Task: estimate the DFT-LDA result for a free-standing 2D crystal of ordered GeTe₀.₅Se₀.₅ (remark: doubtful: it includes the strain energy of another functional's geometry).
Answer: E_f 0.01 eV atom⁻¹